DFT results

| Crystal | Case | Theory | Remark | Band position (harmonic approximation) [cm-1] |
|---|---|---|---|---|
| amorphous SiO2 slab bearing 4.1 OH per square nanometer of surface | band of the C-C stretch of CH bonded to two C and Hf (mixed with the skeletal bend at Hf bonded to five C, two N and O; the lower in wavenumber of 2 such; one mode per cell) at the reacting site before the step O-H* + O-Hf(C5H5)(NMe2)2* → (O)2Hf(C5H5)(NMe2)* + HNMe2 (earlier: HfCp(NMe2)3 binds at O-H and loses NMe2 as HNMe2), 1.5 nm² supercell | rev-vdW-DF2 | such values missed their lab check in r2SCAN+rVV10; one small patch, and a learned potential made the glass | 1124 |